Si(100)-(2×1), with one NH2 and one H on each dimer, and every NH2 on the same side of the row, band of the Si-H stretch of SiH bonded to three Si (2 modes per cell) at the reacting site after the step N-H* + MoO2Cl2 → N-MoO2Cl* + HCl, 1.2 nm² cell
functional: rev-vdW-DF2
remark: the product may have lower forms
harmonic wavenumber (intensity-weighted mean): 2087 cm-1